First-principles data

formula, symmetry, method, m*/m_band (Gutzwiller approximation), Sommerfeld constant per mole of formula units from the Gutzwiller method [mJ/(mol K²)], r.m.s. on-site magnetic moment per Cartesian component at the largest-moment site (Gutzwiller method) [Bohr magnetons]
SrNi5, P6/mmm, PBEsol+Gutzwiller, 1.60, 26.8, 1.39
VNi4As2, P42/mnm, PBEsol+Gutzwiller, 1.06, 7.2, 1.39
KNi2TeSe, I4mm, PBEsol+Gutzwiller, 1.19, 16.5, 0.98